DFT results

## trigonal TiTa2 [P-3m1], (0001) slab, film 5.7 angstroms in thickness
PBEsol results
average DOS within approximately ±0.2 eV of the Fermi level: 1.369 states/eV per atom

## ε-Ti2N [P42/mnm], (0 0 1) slab, film 6.1 angstroms in thickness
r2SCAN results
average DOS within approximately ±0.2 eV of the Fermi level: 0.962 states/eV per atom